Computed values

MACE-MPA-0 (machine-learned potential) gives InAl4PSb4 (R3m) a Hill-averaged shear modulus G$_H$ of 22.99 GPa, a Hill-averaged Young's modulus of 60.14 GPa, a stiffness matrix element C11 of 85.47 GPa, a stiffness matrix element C12 of 35.67 GPa, a stiffness matrix element C13 of 32.25 GPa and a stiffness matrix element C33 of 99.63 GPa.

DFT-PBEsol predicts that MgTiPt6 (P4/mmm) has a calculated energy band gap of 0.00 eV.

DFT (r2SCAN) gives BaTa2S6 (C2/m) (+2% biaxial strain in the (100) plane) a m$_e$* of 0.85 mₑ.

SG4 gives Sn$_7$S$_2$Se$_2$Te$_3$ (R$\bar{3}$m, #166) ((0001) in-plane biaxial strain of +2.4%) an energy difference ΔE with respect to the unstrained lattice of 6.771 meV atom⁻¹ and a mean biaxial stress (tension positive) of 1.671 GPa.

hybrid DFT (HSE06) gives LuAuSi (P-6m2) a calculated energy band gap of 0.00 eV.

PET-MAD-S 1.6 (machine-learned potential) predicts that Sc5PTe4 (Immm) has a cell volume per atom of 24.1 Å^3/atom.

GW (G0W0 from r2SCAN) gives LiPbBr$_3$ (Pm$\bar{3}$m, #221) a calculated energy band gap of 2.83 eV.

DFT (LDA) gives Y$_2$FeO$_4$ (I4/mmm, #139) a magnetic moment per atom of 0.36 μ_B/atom.

MACE-MPA-0 (machine-learned potential) predicts that In$_2$GaAlAs$_4$ (I$\bar{4}$2m, #121) has a cell volume per atom of 26.6 Å^3/atom.

hybrid DFT (HSE06) predicts that CsSrBi (P4/nmm) (at 2 GPa) has a strong-absorption onset (α = 10 μm⁻¹) of 2.374 eV, a 589 nm reflectivity of 26.77 %, a n(589 nm) of 3.141, a k (589 nm) of 0.091, a n(193 nm) of 1.129 and a k (193 nm) of 1.098.

DFT (LDA) gives PdCo$_2$PtIn$_2$ (P3m1, #156) a ΔE$_f$ of -0.05 eV atom⁻¹.

LDA+U gives CuO$_2$ (P4$_2$/mnm, #136) a N(E) within ~0.2 eV of E$_F$ of 0.798 states/eV per atom.

rMS-RPBEl predicts that Ag<sub>3</sub>CeSb<sub>2</sub> (P-3m1) has a magnetic moment per atom of 0.17 μ_B/atom.

DFT-PBEsol gives Fe$_6$CAs$_2$ (P$\bar{3}$1m, #162) (at 10 GPa) an a-axis length of 4.531 Å, a unit cell dimension c of 5.666 Å, a mass per unit volume of 8.190 g/cm^3, a nearest-neighbor distance averaged over all atoms of 1.974 Å and a first-shell ⟨d⟩ at the Fe site of 1.861 Å.

HSE12s gives RbY$_2$TlSe$_4$ (P$\bar{6}$m2, #187) a m$_e$* of 0.68 mₑ.

PET-OMat-S (machine-learned potential) gives PbMn$_2$Cl$_6$ (P$\bar{3}$1m, #162) (uniaxial [0001] strain of -1%) a cell volume per atom of 26.2 Å^3/atom.